First-principles data

r2SCAN-L run on (110) fluorite protactinium dioxide surface, d_slab = 3.8 Å finished: density of states within about 0.2 eV of the Fermi level = 1.534 states/eV per atom